Relaxed structures from a DFT study of these cases:
- a Ga vacancy with added H near the interface of Al2O3 on GaN(0001)
- a Ga vacancy near the interface of Al2O3 on GaN(0001)

They can include metastable forms and reference structures, such as a clean host or a free molecule. Learned potentials proposed many of the starting structures, and made any amorphous part.

A periodic cell (Al52Ga74H5N75O79), relaxed in r2SCAN:
285
Lattice="11.4785 0 0 -0.4415 11.47 0 -0.3313 -0.3754 23.6772" pbc="T T T"
N 7.874 5.506 0.039
N 0.8 10.101 0.033
N 8.752 2.464 0.119
N 2.533 4.012 0.078
N 10.964 4.792 0.129
N 6.548 0.184 0.231
N 0.34 1.697 0.193
N 4.755 6.274 0.166
N 1.689 7.075 0.246
N 6.972 8.563 0.152
N 3.912 9.376 0.19
N 10.055 7.844 0.29
N 9.163 10.898 0.282
Ga 5.165 1.493 0.673
Ga 2.159 2.203 0.709
Ga 7.365 3.749 0.679
Ga 2.547 10.637 0.75
Ga 10.484 3.017 0.785
Ga 4.317 4.48 0.754
Ga 1.233 5.257 0.803
Ga 9.585 6.017 0.807
Ga 6.562 6.759 0.776
Ga 3.485 7.583 0.818
Ga 0.349 8.373 0.838
Ga 5.676 9.839 0.827
Ga 10.971 11.348 0.806
Ga 8.308 0.737 0.86
Ga 8.693 9.095 0.893
N 5.18 1.46 2.656
N 2.1 2.22 2.677
N 10.5 2.988 2.733
N 7.387 3.748 2.672
N 4.301 4.507 2.711
N 1.223 5.287 2.738
N 6.524 6.804 2.731
N 2.529 10.637 2.712
N 10.947 11.391 2.744
N 8.284 0.704 2.786
N 9.606 6.035 2.75
N 3.431 7.578 2.75
N 0.35 8.353 2.767
N 8.719 9.113 2.814
N 5.642 9.871 2.758
Ga 3.425 0.954 3.333
Ga 5.631 3.233 3.333
Ga 6.497 0.2 3.366
Ga 0.343 1.705 3.385
Ga 8.716 2.504 3.366
Ga 2.538 3.999 3.359
Ga 10.938 4.775 3.387
Ga 7.835 5.519 3.364
Ga 4.754 6.292 3.361
Ga 1.664 7.068 3.404
Ga 10.058 7.823 3.4
Ga 6.949 8.587 3.407
Ga 3.863 9.37 3.367
Ga 0.778 10.131 3.427
Ga 9.182 10.903 3.427
N 6.486 0.198 5.313
N 3.408 0.959 5.287
N 0.322 1.702 5.347
N 8.709 2.496 5.315
N 5.62 3.243 5.293
N 2.52 4.014 5.313
N 10.926 4.785 5.332
N 7.829 5.54 5.314
N 4.738 6.312 5.313
N 1.647 7.07 5.339
N 10.05 7.834 5.334
N 6.938 8.608 5.347
N 3.851 9.371 5.317
N 0.76 10.131 5.366
N 9.178 10.907 5.379
Ga 8.255 0.708 5.946
Ga 5.159 1.467 5.947
Ga 4.294 4.522 5.923
Ga 2.525 10.647 5.931
Ga 2.091 2.229 5.95
Ga 10.477 3.002 5.952
Ga 7.38 3.763 5.951
Ga 1.205 5.298 5.995
Ga 9.594 6.061 5.973
Ga 6.508 6.815 5.952
Ga 3.404 7.586 5.959
Ga 8.726 9.1 5.962
Ga 5.608 9.887 5.968
Ga 11.39 -0.085 6.118
Ga 0.328 8.349 6.067
N 8.188 0.717 7.891
N 5.107 1.47 7.9
N 2.082 2.243 7.906
N 10.441 3.053 7.899
N 7.36 3.763 7.902
N 4.288 4.536 7.868
N 9.553 6.067 7.92
N 6.499 6.832 7.898
N 3.39 7.59 7.914
N 8.71 9.097 7.902
N 5.577 9.899 7.928
N 2.553 10.665 7.883
N 1.196 5.279 7.968
N 0.315 8.301 7.954
N 11.303 0.013 8.08
H 1.605 10.357 8.138
Ga 0.296 1.798 8.498
Ga 8.693 2.48 8.514
Ga 5.59 3.248 8.502
Ga 2.545 4.017 8.525
Ga 7.81 5.551 8.545
Ga 4.729 6.322 8.486
Ga 6.944 8.63 8.508
Ga 9.086 10.901 8.467
Ga 6.438 0.23 8.561
Ga 3.358 0.959 8.583
Ga 10.867 4.819 8.559
Ga 1.607 7.12 8.577
Ga 10.086 7.852 8.566
Ga 3.81 9.362 8.557
N 5.58 3.253 10.441
N 4.741 6.345 10.415
N 6.953 8.677 10.448
N 9.104 10.882 10.432
Ga -0.112 -0.118 10.518
N 6.41 0.272 10.527
N 0.317 1.742 10.493
N 8.698 2.461 10.461
N 2.576 4.002 10.491
N 10.844 4.77 10.548
N 7.776 5.532 10.516
N 10.033 7.763 10.545
N 3.758 9.4 10.517
N 3.322 0.909 10.552
N 1.652 7.067 10.601
Ga 7.35 3.721 11.037
Ga 1.193 5.229 11
Ga 5.594 9.926 11.045
Ga 2.07 2.241 11.149
Ga 10.429 2.956 11.108
Ga 4.345 4.579 11.067
Ga 6.483 6.875 11.051
Ga 3.449 7.593 11.12
Ga 8.754 9.124 11.091
Ga 8.23 0.685 11.155
Ga 5.064 1.545 11.199
Ga 9.497 6.02 11.257
Ga 2.525 10.641 11.348
Ga 0.257 8.16 11.361
N 0.586 10.116 11.535
H 8.293 0.584 12.685
O 1.115 4.968 12.836
O 6.617 7.345 12.823
O 7.292 3.343 12.865
O 4.788 4.8 12.902
O 3.899 7.501 12.915
O 9.138 8.938 12.918
O 5.422 9.933 12.879
O 0.09 10.483 12.913
O 4.65 2.037 12.989
O 1.826 2.397 12.986
O 10.384 2.982 13.049
O 9.054 6.11 13.145
O 0.224 7.748 13.247
O 2.71 10.849 13.198
Al 8.173 7.649 13.637
Al 5.608 3.352 13.757
Al 0.527 3.502 13.759
Al 5.358 8.313 13.809
Al 8.725 2.892 13.861
Al 4.044 6.047 13.936
Al 0.862 6.278 13.975
Al 4.311 10.793 13.968
Al 10.625 9.059 14.129
Al 2.96 2.376 14.387
Al 1.272 11.125 14.355
O 8.646 1.313 14.715
O -0.28 5.176 14.848
O 2.454 6.159 14.78
O 7.023 8.577 14.84
Al 9.362 5.706 14.926
O 5.529 0.492 14.991
O 0.401 0.736 14.976
O 4.138 3.64 15.002
O 4.362 9.367 15.011
O 5.13 6.819 15.064
O 9.698 7.607 15.122
O 6.65 2.972 15.23
O 8.975 3.989 15.171
O 9.494 10.226 15.154
Al 10.153 0.491 15.296
O 3.015 0.789 15.288
O 1.415 3.094 15.294
O 0.749 9.621 15.251
Al 7.032 1.169 15.579
O 7.563 5.921 15.674
Al 8.017 9.615 15.913
Al 6.541 7.299 16.138
Al 7.481 4.198 16.299
Al 4.492 0.849 16.513
Al 0.7 1.934 16.544
Al 2.442 6.483 16.52
O 7.281 11.065 16.511
Al -0.133 5.048 16.645
O 10.392 1.435 16.748
Al 4.359 3.966 16.733
Al 4.112 9.136 16.696
O 2.619 8.206 16.84
O 0.76 6.5 16.888
Al 1.003 9.077 16.909
O 9.752 5.801 16.962
Al 9.649 7.586 17.051
O 8.005 8.267 17.078
O 6.174 1.407 17.197
O 3.862 2.379 17.324
O 5.945 4.516 17.381
O 3.245 5.213 17.433
O 5.364 8.025 17.365
O 10.786 8.898 17.439
O 0.037 3.523 17.484
O 3.996 10.745 17.456
O 8.543 3.785 17.767
Al 7.192 0.334 18.048
O 1.51 1.303 18.012
Al 9.64 2.435 17.968
O 1.579 9.833 18.481
O 8.559 1.158 18.687
Al 9.089 5.324 18.694
Al 3.41 2.339 19.03
O 9.718 7.205 18.995
Al 5.095 7.666 19.082
Al 10.288 9.299 19.126
Al 1.55 -0.026 19.174
Al 5.928 4.641 19.208
O 5.933 10.79 19.237
O 2.173 3.646 19.347
O 8.695 10.111 19.349
O -0.611 11.006 19.32
Al 0.345 3.456 19.37
O 10.75 4.95 19.419
Al 2.946 5.312 19.38
O 4.67 6 19.432
O 3.769 8.808 19.415
Al 4.114 10.653 19.36
O 10.607 2.178 19.473
O 1.695 6.635 19.459
O 3.414 0.606 19.586
Al 9.887 0.498 19.674
O 4.871 3.269 19.7
O 7.57 5.199 19.705
Al 1.962 8.439 19.663
Al -0.178 6.655 19.817
O 6.522 8.089 19.946
Al 7.131 9.682 19.871
O 0.129 8.488 20.082
O 1.6 -0.278 21.126
O 0.553 3.623 21.303
O 3.064 5.128 21.299
O 3.993 10.624 21.318
O 9.336 0.634 21.401
O 6.753 2.079 21.356
O 3.423 2.286 21.534
O 5.831 4.783 21.539
O 2.055 8.655 21.474
Al 5.273 2.947 21.587
O 8.984 3.854 21.58
O 10.787 6.306 21.55
O 7.253 9.765 21.638
Al 3.175 0.458 21.68
Al 7.626 5.137 21.662
O 8.037 6.926 21.727
O 4.84 7.648 21.74
O 10.038 9.267 21.732
Al 0.488 9.603 21.766
Al 8.367 2.134 21.911
Al 2.248 3.639 21.871
Al 10.627 4.511 21.93
Al 6.646 8.073 21.898
Al 4.493 5.899 21.984
Al 3.678 9.01 22.019
Al 9.645 7.529 22.143
Al 8.777 10.484 22.143
H -0.015 1.301 22.849
H 6.258 -0.218 22.887
H 1.353 6.729 22.903
N 3.097 0.521 23.65
N 5.268 2.877 23.647

A periodic cell (Al52Ga74H5N75O79, charge +1, net moment 3 μB), relaxed in r2SCAN:
285
Lattice="11.4785 0 0 -0.4415 11.47 0 -0.3313 -0.3754 23.6772" pbc="T T T"
N 7.862 5.502 0.036
N 0.795 10.093 0.033
N 8.741 2.463 0.104
N 2.528 4.011 0.073
N 10.954 4.791 0.117
N 6.963 8.557 0.146
N 6.54 0.177 0.223
N 0.337 1.694 0.183
N 4.75 6.269 0.163
N 1.685 7.067 0.246
N 3.906 9.37 0.185
N 10.046 7.837 0.288
N 9.155 10.894 0.281
Ga 5.162 1.49 0.662
Ga 2.161 2.201 0.687
Ga 7.355 3.743 0.665
Ga 4.313 4.473 0.743
Ga 2.547 10.633 0.733
Ga 8.299 0.739 0.838
Ga 10.474 3.016 0.756
Ga 1.225 5.247 0.789
Ga 9.576 6.007 0.793
Ga 6.556 6.754 0.764
Ga 3.484 7.577 0.805
Ga 0.344 8.361 0.821
Ga 5.672 9.834 0.816
Ga 10.967 11.343 0.784
Ga 8.683 9.087 0.872
N 5.187 1.449 2.656
N 2.115 2.211 2.66
N 10.501 2.982 2.711
N 7.396 3.735 2.67
N 4.308 4.496 2.709
N 1.228 5.268 2.735
N 9.612 6.019 2.746
N 6.531 6.792 2.728
N 3.44 7.567 2.746
N 2.542 10.629 2.705
N 10.953 11.383 2.733
N 8.285 0.701 2.767
N 0.355 8.335 2.763
N 8.72 9.095 2.797
N 5.651 9.862 2.756
Ga 3.434 0.948 3.323
Ga 0.356 1.712 3.332
Ga 5.642 3.221 3.322
Ga 2.55 3.983 3.348
Ga 7.84 5.503 3.35
Ga 4.764 6.278 3.348
Ga 6.507 0.192 3.356
Ga 8.727 2.492 3.357
Ga 10.943 4.757 3.375
Ga 1.678 7.045 3.372
Ga 10.053 7.806 3.367
Ga 6.955 8.572 3.395
Ga 3.873 9.36 3.353
Ga 0.795 10.118 3.375
Ga 9.171 10.889 3.371
N 6.515 0.185 5.311
N 3.424 0.946 5.289
N 0.352 1.71 5.293
N 8.742 2.473 5.32
N 5.644 3.228 5.288
N 2.541 3.989 5.314
N 10.944 4.758 5.335
N 7.849 5.52 5.307
N 4.759 6.295 5.307
N 1.67 7.044 5.325
N 10.055 7.811 5.322
N 6.965 8.591 5.343
N 3.868 9.358 5.312
N 0.784 10.113 5.344
N 9.173 10.881 5.322
Ga 11.382 -0.07 5.917
Ga 8.285 0.686 5.946
Ga 5.187 1.454 5.937
Ga 7.408 3.741 5.94
Ga 4.317 4.504 5.916
Ga 6.53 6.796 5.94
Ga 3.433 7.57 5.94
Ga 0.343 8.323 5.927
Ga 5.635 9.873 5.948
Ga 2.554 10.638 5.924
Ga 2.105 2.208 5.958
Ga 10.509 2.971 5.963
Ga 1.227 5.265 5.976
Ga 9.609 6.028 5.954
Ga 8.743 9.094 5.957
N 11.23 0.087 7.845
N 8.28 0.673 7.906
N 5.168 1.452 7.89
N 2.101 2.207 7.93
N 10.515 2.967 7.932
N 7.415 3.739 7.894
N 4.316 4.515 7.864
N 9.601 6.021 7.911
N 6.542 6.814 7.889
N 3.429 7.576 7.899
N 0.292 8.095 7.858
N 8.759 9.09 7.917
N 5.623 9.883 7.902
N 2.591 10.655 7.883
N 1.22 5.259 7.957
H 1.661 10.38 8.208
Ga 8.735 2.454 8.535
Ga 5.637 3.236 8.497
Ga 2.583 3.983 8.543
Ga 4.775 6.298 8.487
Ga 6.968 8.614 8.511
Ga 6.5 0.204 8.553
Ga 3.427 0.96 8.598
Ga 0.368 1.722 8.645
Ga 10.905 4.762 8.58
Ga 7.834 5.524 8.555
Ga 1.715 7.037 8.606
Ga 10.02 7.787 8.614
Ga 3.874 9.347 8.551
Ga 9.153 10.863 8.587
N 5.631 3.254 10.421
N 4.781 6.323 10.409
N 6.994 8.664 10.442
N 6.481 0.249 10.499
N 3.395 0.92 10.545
N 8.739 2.45 10.473
N 2.605 3.97 10.505
N 7.813 5.529 10.516
N 3.85 9.375 10.485
N 9.206 10.883 10.521
N 0.348 1.65 10.624
N 10.876 4.747 10.553
N 1.701 7.023 10.574
N 10.064 7.746 10.553
N 0.802 9.993 10.92
Ga 7.389 3.717 11.048
Ga 1.227 5.202 11.016
Ga 10.465 2.939 11.147
Ga 4.383 4.558 11.071
Ga 6.514 6.865 11.072
Ga 3.495 7.585 11.104
Ga 8.772 9.106 11.111
Ga 5.643 9.919 11.059
Ga 8.267 0.676 11.177
Ga 5.15 1.528 11.172
Ga 2.132 2.215 11.224
Ga -0.111 -0.152 11.284
Ga 9.526 6.007 11.287
Ga 0.322 8.17 11.317
Ga 2.585 10.621 11.265
H 8.32 0.597 12.708
O 1.102 5.02 12.843
O 6.606 7.381 12.831
O 4.793 1.953 12.935
O 7.318 3.368 12.868
O 4.782 4.783 12.907
O 3.895 7.505 12.897
O 9.097 8.96 12.929
O 5.365 9.98 12.874
O 1.834 2.449 13.054
O 10.387 2.999 13.075
O 9.046 6.124 13.14
O -0.212 10.711 13.073
O 2.606 10.858 13.136
O 0.224 7.824 13.206
Al 5.605 3.316 13.745
Al 8.159 7.668 13.674
Al 0.497 3.584 13.801
Al 5.322 8.363 13.815
Al 8.719 2.904 13.889
Al 4.039 6.057 13.926
Al 4.218 10.868 13.947
Al 0.846 6.353 13.971
Al 10.583 9.183 14.104
Al 1.164 11.165 14.336
Al 2.838 2.419 14.544
O 8.642 1.328 14.743
O -0.289 5.209 14.833
O 2.443 6.186 14.766
Al 9.345 5.729 14.929
O 6.981 8.615 14.853
O 5.519 0.487 15.013
O 4.118 3.617 14.994
O 4.29 9.409 14.982
O 0.396 0.796 15.144
O 5.102 6.847 15.06
O 9.658 7.626 15.106
O 6.649 2.983 15.224
O 8.976 4.01 15.189
O 0.715 9.642 15.233
O 9.447 10.249 15.21
O 3.01 0.774 15.26
Al 10.13 0.508 15.373
O 1.353 3.154 15.365
Al 7.016 1.179 15.594
O 7.541 5.943 15.652
Al 7.965 9.642 15.946
Al 6.512 7.316 16.136
Al 7.461 4.223 16.294
Al 4.487 0.852 16.51
Al 2.43 6.502 16.512
Al 0.624 1.976 16.635
Al -0.15 5.065 16.64
O 7.253 11.097 16.553
Al 4.346 3.977 16.728
Al 4.082 9.162 16.672
O 10.324 1.447 16.84
O 2.593 8.227 16.837
O 0.745 6.515 16.868
Al 0.981 9.104 16.893
O 9.737 5.824 16.958
Al 9.626 7.61 17.034
O 7.975 8.273 17.085
O 6.145 1.445 17.208
O 3.816 2.385 17.286
O 5.924 4.536 17.368
O 3.227 5.223 17.419
O 5.334 8.051 17.353
O 10.77 8.91 17.433
O -0.006 3.556 17.514
O 3.977 10.76 17.459
O 8.503 3.823 17.776
Al 9.559 2.463 18.031
Al 7.145 0.372 18.079
O 1.506 1.39 18.107
O 1.557 9.86 18.474
Al 9.061 5.362 18.7
O 8.493 1.191 18.758
Al 3.311 2.332 18.979
O 9.699 7.225 18.997
Al 5.073 7.68 19.069
Al 10.271 9.314 19.116
Al 1.531 -0.015 19.203
Al 5.894 4.645 19.2
O 5.905 10.798 19.25
O -0.631 11.027 19.309
Al 0.31 3.471 19.389
O 2.135 3.68 19.352
Al 2.925 5.327 19.375
O 4.647 6.015 19.425
O 1.67 6.649 19.447
O 3.746 8.817 19.42
O 8.68 10.127 19.352
Al 4.091 10.659 19.361
O 10.562 2.201 19.505
O 10.708 4.965 19.451
O 3.395 0.611 19.598
Al 9.861 0.506 19.68
O 4.813 3.277 19.67
O 7.535 5.216 19.705
Al 1.942 8.452 19.65
Al -0.196 6.673 19.818
O 6.502 8.097 19.937
Al 7.112 9.692 19.865
O 0.113 8.509 20.078
O 1.581 -0.275 21.135
O 6.73 2.085 21.341
O 0.534 3.625 21.311
O 3.04 5.145 21.3
O 3.978 10.627 21.323
O 9.322 0.634 21.412
O 3.405 2.292 21.547
O 5.806 4.776 21.53
O 2.039 8.653 21.47
Al 5.241 2.944 21.551
O 8.961 3.862 21.576
Al 7.602 5.136 21.646
O 10.786 6.324 21.558
O 7.239 9.764 21.636
Al 3.165 0.463 21.67
O 8.022 6.925 21.725
O 4.829 7.647 21.74
O 10.025 9.268 21.739
Al 0.474 9.597 21.759
Al 8.346 2.137 21.891
Al 2.234 3.648 21.86
Al 10.606 4.524 21.91
Al 6.631 8.072 21.883
Al 4.478 5.901 21.976
Al 3.664 9.008 22.006
Al 9.629 7.531 22.139
Al 8.762 10.482 22.138
H -0.017 1.297 22.838
H 6.243 -0.227 22.879
H 1.35 6.718 22.902
N 3.094 0.516 23.646
N 5.261 2.871 23.646

A periodic cell (Al52Ga74H5N75O79, charge +3, net moment 1 μB), relaxed in r2SCAN:
285
Lattice="11.4785 0 0 -0.4415 11.47 0 -0.3313 -0.3754 23.6772" pbc="T T T"
N 7.865 5.503 0.042
N 0.797 10.096 0.034
N 8.74 2.467 0.107
N 2.529 4.01 0.067
N 10.954 4.794 0.113
N 6.964 8.558 0.149
N 6.537 0.18 0.221
N 0.334 1.697 0.18
N 4.753 6.269 0.16
N 1.686 7.07 0.243
N 3.907 9.371 0.183
N 10.047 7.842 0.29
N 9.154 10.9 0.278
Ga 5.155 1.491 0.658
Ga 2.157 2.203 0.679
Ga 7.352 3.748 0.663
Ga 4.308 4.479 0.739
Ga 2.545 10.634 0.728
Ga 8.294 0.742 0.833
Ga 10.473 3.022 0.752
Ga 1.225 5.251 0.779
Ga 9.579 6.015 0.788
Ga 6.553 6.758 0.764
Ga 3.483 7.58 0.8
Ga 0.343 8.367 0.818
Ga 5.669 9.837 0.812
Ga 10.965 11.347 0.779
Ga 8.682 9.094 0.868
N 5.179 1.455 2.654
N 2.108 2.217 2.657
N 10.495 2.991 2.71
N 7.388 3.744 2.668
N 4.301 4.503 2.705
N 1.224 5.277 2.728
N 9.606 6.028 2.743
N 6.524 6.8 2.728
N 3.435 7.574 2.743
N 2.536 10.633 2.704
N 10.946 11.39 2.732
N 8.275 0.707 2.765
N 0.351 8.343 2.761
N 8.713 9.103 2.796
N 5.643 9.868 2.753
Ga 3.428 0.951 3.321
Ga 0.35 1.718 3.331
Ga 5.636 3.225 3.323
Ga 2.544 3.988 3.346
Ga 6.5 0.196 3.358
Ga 8.722 2.497 3.354
Ga 10.94 4.765 3.372
Ga 7.839 5.509 3.351
Ga 4.76 6.283 3.351
Ga 1.674 7.052 3.373
Ga 10.051 7.814 3.366
Ga 6.951 8.58 3.397
Ga 3.869 9.364 3.356
Ga 0.789 10.124 3.375
Ga 9.166 10.896 3.371
N 6.496 0.195 5.311
N 3.41 0.957 5.284
N 0.337 1.725 5.292
N 8.724 2.487 5.312
N 5.628 3.239 5.286
N 2.527 4.006 5.309
N 10.932 4.777 5.329
N 7.836 5.534 5.305
N 4.744 6.31 5.308
N 1.657 7.06 5.325
N 10.044 7.826 5.319
N 6.948 8.605 5.343
N 3.854 9.369 5.313
N 0.769 10.127 5.344
N 9.157 10.895 5.323
Ga 11.365 -0.055 5.916
Ga 8.263 0.701 5.94
Ga 5.167 1.467 5.94
Ga 2.095 2.226 5.95
Ga 10.489 2.993 5.949
Ga 7.388 3.756 5.94
Ga 4.301 4.52 5.917
Ga 6.514 6.811 5.945
Ga 3.416 7.585 5.95
Ga 0.328 8.339 5.931
Ga 2.539 10.651 5.922
Ga 1.212 5.285 5.978
Ga 9.594 6.047 5.954
Ga 8.727 9.105 5.954
Ga 5.616 9.885 5.959
N 11.205 0.107 7.848
N 8.246 0.693 7.899
N 5.139 1.465 7.892
N 2.092 2.232 7.918
N 10.483 3.001 7.912
N 7.39 3.755 7.89
N 4.301 4.534 7.861
N 9.581 6.045 7.91
N 6.522 6.83 7.891
N 3.405 7.596 7.909
N 0.274 8.123 7.865
N 8.736 9.098 7.912
N 5.595 9.897 7.917
N 2.563 10.669 7.882
N 1.202 5.286 7.958
H 1.626 10.392 8.182
Ga 8.71 2.473 8.525
Ga 5.613 3.249 8.498
Ga 2.569 4.011 8.537
Ga 4.755 6.317 8.489
Ga 6.948 8.626 8.515
Ga 6.468 0.222 8.561
Ga 3.399 0.97 8.602
Ga 0.347 1.774 8.586
Ga 10.886 4.79 8.575
Ga 7.816 5.538 8.553
Ga 1.691 7.063 8.62
Ga 10.003 7.806 8.62
Ga 3.842 9.365 8.568
Ga 9.108 10.874 8.551
N 5.603 3.261 10.421
N 4.756 6.347 10.409
N 6.978 8.68 10.447
N 6.437 0.266 10.513
N 8.715 2.462 10.461
N 2.588 4.005 10.493
N 10.859 4.775 10.546
N 7.796 5.537 10.513
N 3.789 9.401 10.512
N 9.157 10.888 10.494
N 3.348 0.918 10.556
N 0.331 1.719 10.562
N 1.666 7.073 10.599
N 10.05 7.766 10.563
Ga 7.362 3.727 11.046
Ga 1.207 5.228 11.024
Ga 11.294 -0.03 11.084
Ga 10.429 2.982 11.137
Ga 4.368 4.578 11.072
Ga 6.495 6.873 11.063
Ga 3.475 7.598 11.134
Ga 8.757 9.113 11.138
Ga 5.619 9.926 11.059
Ga 8.22 0.703 11.176
Ga 5.103 1.55 11.193
Ga 2.116 2.252 11.202
Ga 9.505 6.014 11.291
Ga 0.273 8.15 11.412
Ga 2.577 10.65 11.361
N 0.683 10.072 11.469
H 8.328 0.581 12.699
O 1.095 4.997 12.843
O 6.626 7.358 12.822
O 0.076 10.625 12.803
O 7.306 3.344 12.859
O 4.803 4.793 12.893
O 3.909 7.499 12.916
O 5.425 9.943 12.88
O 4.716 2.006 12.954
O 1.831 2.435 13.02
O 9.153 8.934 12.951
O 10.377 2.985 13.054
O 9.063 6.111 13.153
O 2.702 10.852 13.214
O 0.22 7.769 13.279
Al 8.167 7.641 13.67
Al 5.609 3.333 13.753
Al 0.498 3.541 13.792
Al 5.36 8.32 13.826
Al 8.711 2.886 13.885
Al 4.058 6.037 13.936
Al 0.866 6.293 14.012
Al 4.315 10.807 13.972
Al 10.583 9.011 14.239
Al 1.279 11.153 14.393
Al 2.895 2.407 14.476
O 8.641 1.302 14.726
O -0.279 5.158 14.849
O 2.47 6.149 14.773
Al 9.359 5.694 14.948
O 7.019 8.578 14.851
O 5.513 0.505 15.005
O 0.377 0.739 14.966
O 4.13 3.641 14.99
O 4.367 9.378 15.01
O 5.134 6.818 15.062
O 9.688 7.593 15.143
O 6.657 2.973 15.219
O 8.979 3.98 15.188
O 0.711 9.62 15.224
O 9.474 10.22 15.191
Al 10.14 0.489 15.334
O 2.987 0.794 15.309
O 1.385 3.107 15.327
Al 7.023 1.171 15.593
O 7.569 5.925 15.662
Al 7.986 9.62 15.946
Al 6.534 7.291 16.152
Al 7.471 4.201 16.3
Al 4.493 0.856 16.525
Al 2.458 6.501 16.51
O 7.26 11.076 16.53
Al 0.68 1.97 16.597
Al 4.351 3.981 16.727
Al -0.12 5.07 16.654
Al 4.115 9.152 16.698
O 10.393 1.451 16.774
O 0.755 6.556 16.808
O 2.623 8.224 16.819
Al 0.989 9.048 16.895
O 9.757 5.796 16.971
Al 9.626 7.577 17.088
O 7.985 8.259 17.094
O 6.164 1.43 17.206
O 3.843 2.392 17.297
O 5.934 4.535 17.365
O 3.225 5.217 17.429
O 5.352 8.025 17.365
O 10.769 8.896 17.431
O 0.051 3.557 17.507
O 3.993 10.756 17.463
O 8.523 3.791 17.773
Al 9.602 2.436 17.989
Al 7.166 0.35 18.066
O 1.531 1.351 18.057
O 1.561 9.831 18.464
O 8.539 1.159 18.704
Al 9.075 5.319 18.706
Al 3.35 2.329 18.989
O 9.705 7.196 19
Al 5.084 7.667 19.082
Al 10.293 9.325 19.114
Al 1.551 -0.028 19.177
Al 5.905 4.638 19.193
O 5.926 10.789 19.247
O -0.613 11.027 19.299
Al 0.33 3.458 19.386
O 2.156 3.658 19.37
Al 2.929 5.32 19.377
O 4.654 6.002 19.437
O 1.667 6.64 19.431
O 3.757 8.81 19.422
O 8.699 10.115 19.369
Al 4.112 10.654 19.367
O 10.586 2.187 19.477
O 10.724 4.946 19.462
O 3.407 0.604 19.595
Al 9.88 0.502 19.677
O 4.839 3.267 19.677
O 7.545 5.198 19.703
Al 1.949 8.442 19.653
Al -0.193 6.663 19.827
O 6.514 8.087 19.945
Al 7.127 9.681 19.867
O 0.114 8.501 20.082
O 1.592 -0.286 21.126
O 0.538 3.606 21.314
O 3.039 5.145 21.301
O 3.99 10.624 21.324
O 9.331 0.638 21.407
O 6.732 2.067 21.355
O 3.419 2.286 21.548
Al 5.249 2.94 21.545
O 5.815 4.769 21.541
O 2.043 8.642 21.472
O 8.963 3.856 21.578
Al 7.608 5.133 21.634
O 10.79 6.32 21.563
O 7.244 9.759 21.64
Al 3.171 0.457 21.656
O 8.027 6.918 21.732
O 4.835 7.644 21.744
O 10.035 9.269 21.749
Al 2.24 3.639 21.843
Al 0.48 9.594 21.752
Al 8.352 2.134 21.887
Al 10.612 4.517 21.895
Al 6.637 8.069 21.879
Al 4.484 5.897 21.963
Al 3.67 9.004 21.998
Al 9.634 7.532 22.134
Al 8.768 10.483 22.128
H -0.02 1.303 22.835
H 6.238 -0.224 22.875
H 1.353 6.724 22.899
N 3.093 0.516 23.645
N 5.262 2.871 23.65
